{"compound": "RuO4 on clean Ir(111)", "system": "coverage 0.98 per nm², intact", "method": "rev-vdW-DF2", "remark": "at best metastable, as a reacted form is lower in r2SCAN+rVV10", "min. d(Ru–Ir), adsorbate Ru to surface Ir [Å]": 2.59}